First-principles data

Calculations on a neutral oxygen vacancy (site 4 of 4) in monoclinic ordered YTa$_{0.5}$Nb$_{0.5}$O$_{4}$ (C2) (24-atom cell, from the pure elements) with GGA-PBE yield a defect formation energy of 6.11 eV.
Calculations on a neutral boron vacancy (site 2 of 2) in tetragonal FeNiB$_{2}$ (I-4m2) (32-atom cell, from the pure elements) with GGA-PBEsol yield a defect formation energy of 0.96 eV.
With GGA-PBEsol, we obtain for a neutral silicon vacancy (next to 2 Si, 4 Ti and 2 Zr) in orthorhombic ordered Zr$_{0.25}$Ti$_{0.75}$Si$_{2}$ (Amm2) (36-atom cell, from the pure elements) a defect formation energy of 1.30 eV.
With DFT-LDA, we obtain for a neutral oxygen vacancy (site 2 of 4) in orthorhombic Bi$_{2}$Al$_{4}$O$_{9}$ (Pbam) (30-atom cell, from the pure elements) (remark: doubtful: it includes the strain energy of another functional's geometry) a defect formation energy of 7.16 eV.
Calculations on a neutral phosphorus vacancy in trigonal ordered AlAs$_{0.5}$P$_{0.5}$ (P3m1) (36-atom cell, from the pure elements) with GGA-PBEsol (remark: doubtful: it includes the strain energy of another functional's geometry) yield a defect formation energy of 4.07 eV.
Calculations on neutral antisite tantalum on the lithium sublattice (site 2 of 3) in monoclinic Li$_{5}$TaO$_{5}$ (C2/m) (33-atom cell, from the pure elements) with WC (remark: doubtful: it includes the strain energy of another functional's geometry) yield a defect formation energy of 4.15 eV.
Calculations on neutral antisite molybdenum on the selenium sublattice (site 1 of 3) in trigonal NbMoSSe$_{3}$ (P3m1) (24-atom cell, from the pure elements) with rev-vdW-DF2 yield a defect formation energy of 4.40 eV.
With GGA-PBE, we obtain for neutral antisite phosphorus on the arsenic sublattice in rhombohedral ordered InP$_{0.5}$As$_{0.5}$ (R3m) (28-atom cell, from the pure elements) a defect formation energy of 0.00 eV.
With MACE-MPA-0 (machine-learned potential), we obtain for a neutral C vacancy (site 3 of 3) in Si5C3 (P1) (32-atom cell, C-rich) a defect formation energy of 1.28 eV.
With SevenNet-l3i5 (machine-learned potential), we obtain for a neutral aluminum vacancy in trigonal LaAl$_{2}$Pb$_{2}$ (P-3m1) (30-atom cell, from the pure elements) a defect formation energy of -0.13 eV.
With r2SCAN meta-GGA, we obtain for a neutral copper interstitial defect in rhombohedral TlYS$_{2}$ (R-3m) (28-atom cell, from the pure elements) a defect formation energy of 1.98 eV.
Calculations on a neutral tungsten vacancy in cubic Na$_{2}$WO$_{4}$ (sodium wolframate) (Fd-3m) (56-atom cell, from the pure elements) with GGA-PBEsol (remark: doubtful) yield a defect formation energy of 17.47 eV.
Calculations on a neutral hafnium vacancy (15-fold site) in hexagonal Hf$_{5}$Ga$_{3}$ (P6$_{3}$/mcm) (32-atom cell, Ga-rich) with GGA-PBEsol (remark: doubtful: it includes the strain energy of another functional's geometry) yield a defect formation energy of 3.31 eV.
Calculations on a neutral yttrium vacancy (site 1 of 2) in monoclinic ordered YSc$_{1.5}$In$_{0.5}$N$_{3}$ (Pm) (36-atom cell, from the pure elements) with DFT-LDA (remark: doubtful: it includes the strain energy of another functional's geometry) yield a defect formation energy of 9.36 eV.
With GGA-PBEsol, we obtain for a neutral zirconium interstitial in tetragonal ordered Hf$_{0.75}$Zr$_{0.25}$O$_{2}$ (P-4m2) (48-atom cell, from the pure elements) a defect formation energy of 3.08 eV.
Calculations on neutral antisite indium on the antimony sublattice in trigonal InAlNSb (P3m1) (36-atom cell, from the pure elements) with r2SCAN meta-GGA yield a defect formation energy of 0.77 eV.
With DFT-LDA, we obtain for neutral antisite silicon on the cobalt sublattice in tetragonal Co$_{2}$NiSi$_{6}$ (I4/mmm) (45-atom cell, from the pure elements) (remark: doubtful: it includes the strain energy of another functional's geometry) a defect formation energy of 2.52 eV.
With MACE-MPA-0 (machine-learned potential), we obtain for neutral antisite arsenic on the aluminum sublattice in monoclinic In$_{2}$AlPAs$_{2}$ (Cm) (30-atom cell, from the pure elements) a defect formation energy of 1.93 eV.
Calculations on a neutral boron interstitial defect in FeB-type hafnium monosilicide (32-atom cell, Si-rich) with PET-OMAD-S (machine-learned potential) yield a defect formation energy of 1.39 eV.
With GGA-PBE, we obtain for neutral antisite zinc on the cadmium sublattice (site 1 of 2) in monoclinic CdZn$_{2}$Te$_{3}$ (Cm) (36-atom cell, from the pure elements) a defect formation energy of -0.08 eV.
Calculations on a neutral Br vacancy in GeBrI (P3m1) (27-atom cell, from the pure elements) with DFT-LDA (remark: doubtful: it includes the strain energy of another functional's geometry) yield a defect formation energy of 3.03 eV.
Calculations on a neutral lanthanum vacancy in rhombohedral LaAgF$_{4}$ (R-3m) (24-atom cell, from the pure elements) with GGA-PBE (remark: doubtful) yield a defect formation energy of 13.43 eV.
Calculations on a neutral magnesium interstitial in rhombohedral Mg$_{2}$CdZn$_{3}$O$_{6}$ (R3) (24-atom cell, from the pure elements) with BLYP (remark: doubtful: it includes the strain energy of another functional's geometry) yield a defect formation energy of 1.40 eV.
Calculations on a neutral indium vacancy (next to 3 As and 1 P) in trigonal In$_{3}$P$_{2}$As (P3m1) (24-atom cell, from the pure elements) with GGA-PBEsol (remark: doubtful: it includes the strain energy of another functional's geometry) yield a defect formation energy of 3.67 eV.